Calculated properties

gas-phase dissociative electron attachment e⁻ + Ir(MeCp)(chd) → Ir(chd) + MeCp⁻, chd: 1,3-cyclohexadiene / ωB97M-V//ωB97X-D3(BJ) (remark: not checked against measurements) / thermochemical threshold at 0 K: 3.97 eV
wurtzite GaN, Fe_Ga-V_N associate, charge +2, spin 2, about Cs symmetry, nucleus: Ga with 4 N at 1.94 to 1.96 Å, 3.09 Å from the atom with the most spin, mean of 2 alike / HSE06 hybrid DFT / C_Q(⁶⁹Ga): 4.53 MHz / η_EFG: 0.24 / Voronoi spin population of the atom: 0.008 electrons / spin-up minus spin-down s occupation in the atom's PAW sphere: 0.002 electrons / N_p↑ − N_p↓ in the atom's PAW sphere: 0.005 electrons / atomic d spin population ρ_d (PAW sphere): 0.003 electrons
gaseous RhF, name: rhodium monofluoride / CCSD(T)//ωB97X-D3(BJ) (remark: not checked against measurements; a ground state's spin is unsure; not a one-electron transition, so may not be a spectrum's first strong band) / VDE (anion): 1.46 eV
TiAl [P4/mmm], anti-site disordering, long-range order parameter 0.75, where 1 is ordered and 0 random / DFT (PBEsol) / atomic RMSD from ideal lattice sites: 0.06 Å / largest principal strain against the perfect crystal at equal volume (in any cell, uncertain by up to 2 points): 1.1 %